{"compound": "La₂NiO₄", "space_group": "Cmce, #64", "system": "neutral vacant Ni site (VNi), Ni-rich", "method": "r2SCAN+U", "defect formation energy [eV]": 2.62}
{"compound": "AlB2-type YB₂", "system": "neutral vacant Y site (VY), Y-rich", "method": "r²SCAN", "defect formation energy [eV]": 4.54}
{"compound": "ZnMoO₄", "space_group": "P2/c, #13", "system": "neutral vacant O site (VO), site 4g at 0.28 0.39 0.06, O-rich", "method": "r²SCAN", "defect formation energy [eV]": 4.40}
{"compound": "SrSc₂S₄", "space_group": "Pnma, #62", "system": "neutral vacant Sr site (VSr), Sr-rich", "method": "r²SCAN", "defect formation energy [eV]": 6.91}
{"compound": "Ca₂NiN₂", "space_group": "I4/mmm, #139", "system": "neutral vacant Ca site (VCa), Ca-rich", "method": "r²SCAN", "defect formation energy [eV]": 5.97}
{"compound": "ZnGa4As4S", "space_group": "R3m", "system": "neutral As vacancy, site 3a at 0 0 0.95, As-rich", "method": "r²SCAN", "remark": "ends as Zn on As's site beside a vacancy of Zn", "defect formation energy [eV]": 3.50}
{"compound": "La₃Se₄", "space_group": "I-43d, #220", "system": "neutral vacant Se site (VSe), Se-rich", "method": "r2SCAN+rVV10", "defect formation energy [eV]": 4.19}
{"compound": "SrSeO4", "space_group": "P21/c", "system": "neutral O vacancy, site 4e at 0.41 0.22 0.12, O-rich", "method": "r²SCAN", "defect formation energy [eV]": 1.14}
{"compound": "Nb3B3C", "space_group": "Cmcm", "system": "neutral C vacancy, C-rich", "method": "r²SCAN", "defect formation energy [eV]": 1.17}
{"compound": "BaTa₄O₆", "space_group": "P4/mmm, #123", "system": "neutral vacant Ba site (VBa), Ba-rich", "method": "r²SCAN", "defect formation energy [eV]": 3.36}
{"compound": "Sr₇Nb₆O₂₁", "space_group": "R-3, #148", "system": "neutral vacant Nb site (VNb), site 6c at 0 0 0.31, Nb-rich", "method": "r²SCAN", "defect formation energy [eV]": 2.35}
{"compound": "L12 Ni₃Cu", "system": "neutral vacant Ni site (VNi), Ni-rich", "method": "r²SCAN", "defect formation energy [eV]": 1.41}
{"compound": "defect chalcopyrite ZnGa₂Se₄", "system": "neutral vacant Zn site (VZn), Zn-rich", "method": "r²SCAN", "defect formation energy [eV]": 3.61}
{"compound": "La6BiO12", "space_group": "R-3", "system": "neutral La vacancy, La-rich", "method": "r²SCAN", "defect formation energy [eV]": 11.51}
{"compound": "α-ZrSi", "system": "neutral vacant Si site (VSi), Si-rich", "method": "r²SCAN", "defect formation energy [eV]": 2.90}
{"compound": "low clinoenstatite MgSiO₃", "system": "neutral vacant Si site (VSi), site 4e at 0.46 0.16 0.25, Si-rich", "method": "r²SCAN", "defect formation energy [eV]": 13.03}
{"compound": "CaCuO₂", "space_group": "P4/mmm, #123", "system": "neutral vacant Ca site (VCa), Ca-rich", "method": "r²SCAN", "defect formation energy [eV]": 7.25}
{"compound": "Ba2NiWO6", "space_group": "Fm-3m", "system": "neutral Ni vacancy, Ni-rich", "method": "r2SCAN+U", "defect formation energy [eV]": 4.82}
{"compound": "MnFe₃B₄", "space_group": "Pm, #6", "system": "neutral vacant B site (VB), site 1a at 0.77 0 0.64, B-rich", "method": "r²SCAN", "defect formation energy [eV]": 0.82}
{"compound": "CaAg₁₁Zn", "space_group": "C2/m, #12", "system": "neutral vacant Zn site (VZn), Zn-rich", "method": "r²SCAN", "defect formation energy [eV]": 0.94}
{"compound": "VIr₃", "space_group": "Pm-3m, #221", "system": "neutral vacant Ir site (Va(Ir)), Ir-rich", "method": "r²SCAN", "defect formation energy [eV]": 3.07}
{"compound": "rhombohedral Bi₂Se₃", "space_group": "R-3m, #166", "system": "neutral vacant Se site (VSe), site 6c at 0 0 0.21, Se-rich", "method": "r2SCAN+rVV10", "defect formation energy [eV]": 1.91}
{"compound": "Sr2Ir3O8", "space_group": "C2/m", "system": "neutral Sr vacancy, Sr-rich", "method": "r²SCAN", "defect formation energy [eV]": 6.75}
{"compound": "Ca₂AgFeO₃Se", "space_group": "P4/nmm, #129", "system": "neutral vacant Ag site (VAg), Ag-rich", "method": "r²SCAN", "remark": "Another defect let the crystal relax to a form that is 8 meV per atom lower, so the crystal is unstable at 0 K, and these numbers are for the undistorted form", "defect formation energy [eV]": 0.11}